Simulation summary

Q: What does TM give for tetragonal Ga$_{2}$SrB$_{2}$N (space group I4/mmm, no. 139)?
A: The DOS within ~0.2 eV of E$_{F}$ is 0.205 states/eV per atom.

Task: estimate the MS0 result for tetragonal intermetallic MgCd$_{5}$Pt$_{4}$Au$_{2}$ (space group I4/mmm, no. 139).
Answer: DOS within ~0.4 eV of E$_{F}$ 0.272 states/eV per atom and Mg$_{3}$Pt$_{2}$Au–Cd$_{3}$Pt$_{2}$Au mixing energy (P4/mmm endmembers as reference) -10.91 meV/atom

Q: What does HSE12s give for ZrTi2SnS8 (space group P2/m) (-0.75% biaxial strain in the (001) plane)?
A: The computed lowest direct bandgap is 1.278 eV.

Task: estimate the SevenNet-l3i5 (machine-learned potential) result for rhombohedral CsCO$_{3}$ (space group R-3c, no. 167) (remark: without LO-TO splitting).
Answer: top zone-centre optical mode 1412 1/cm

Task: estimate the PET-MAD-S 1.6 (machine-learned potential) result for PbCd4SeTe4 (space group I4/mmm).
Answer: incompressibility 49 GPa

Q: What does SCAN give for cubic lithium gallium carbide (LiGaC) (space group F-43m, no. 216)?
A: The orientationally averaged effective hole mass (harmonic average) is 0.260 m_0.

Task: estimate the DFT (LDA) result for orthorhombic ZrGeO$_{4}$ (space group Cmmm, no. 65) (+1.5% isotropic strain within the (001) plane).
Answer: computed lowest direct bandgap 1.024 eV

Task: estimate the HISS result for trigonal AgC$_{2}$N$_{3}$ (space group P3$_{1}$21, no. 152) ([0001], [11-20] shear strain component = +6.75%).
Answer: computed lowest direct bandgap 5.128 eV